DFT results

formula; functional; shortest Nb-Nb distance [Å]
Σ29 (423)[11-2] symmetric tilt grain boundary in bcc Nb; r2SCAN; 2.51